Sr2CN2BrI (Cm) by r2SCAN -> average distance from the Sr site to its 3 nearest neighbors 2.637 Å
SrZnOS (P63mc), on the lattice of BaZnOS by r2SCAN (remark: doubtful: two programs disagree under PBEsol) -> average distance from the Sr site to its 3 nearest neighbors 2.461 Å